DFT results

| compound | system | functional | remark | binding energy (positive if bound) relative to interstitial F 8.4 Å into the Si0.75Ge0.25 (Fermi level at the VBM of Si0.75Ge0.25) [eV] | binding energy (positive if bound) relative to interstitial F 8.4 Å into the Si0.75Ge0.25 (Fermi level at mid-gap of Si0.75Ge0.25) [eV] |
|---|---|---|---|---|---|
| regular Si–Si bond with a single additional F atom, near the SiO$_{2}$/Si-strained Si$_{0.75}$Ge$_{0.25}$(001) interface | 1.6 Å into the Si0.75Ge0.25 from interface 1 | r2SCAN | one site in one model; not checked against measurements | 1.14 | 1.14 |